First-principles data

S_W in free-standing monolayer 2H-WS₂ under 2% biaxial compressive strain / DFT-HSE06 (remark: not checked against measurements) / formation energy when neutral (from α-S and bcc W) 7.43 eV / energy of formation when neutral, tungsten-rich environment 8.78 eV / energy of formation when neutral, sulfur-rich environment 4.73 eV